Calculated properties

We ran GFN1-xTB (tight binding) on Pb6SSe4Te [P3m1] (+2.4% biaxial strain in the (0001) plane, other dimensions held) and found that its strain energy per atom is 16.86 meV atom⁻¹ and its mean biaxial stress (tension positive) is 4.028 GPa. When ZrTiTa2N4 [Pmm2] (-2% biaxial strain in the (001) plane) is calculated with PET-OMAD-S (machine-learned potential), the strain energy per atom is 14.98 meV atom⁻¹ and the mean biaxial stress (tension positive) is -11.67 GPa.